DFT results

With r²SCAN-D4/SMD//B3LYP-D4, we obtain for the aqueous oxidation of the Si-Si bond of SiH2(OH)-SiH2OH (a cluster model of silicon) by H2O2 (3 further explicit waters, etchant at 1 mol/L, multistep oxidation) (remark: this method missed its lab check; in ωB97M-V/SMD it lies below a neighboring minimum, so is no barrier from that side) a G(TS1) − ΣG(isolated reactants) at 25 °C (Si–O bond formation and 3 H transfers) of 63.6 kJ mol⁻¹ and a Gibbs free energy of TS2 (2 H transfers) relative to the separated reactants at 25 °C of 63.5 kJ mol⁻¹.

With ωB97M-V/SMD//B3LYP-D4, we obtain for the aqueous cleavage of the Ge-O bond of GeCl3-OGeH3 (a cluster model of GeO2) by F⁻ (3 further explicit waters, etchant at 1 mol/L, associative path) (remark: this method missed its lab check; in ωB97M-V/SMD it lies below a neighboring minimum, so is no barrier from that side) a Gibbs free energy change at 25 °C from the separated reactants to transition state 1 (Ge-F bond-forming step) of 41.0 kJ mol⁻¹.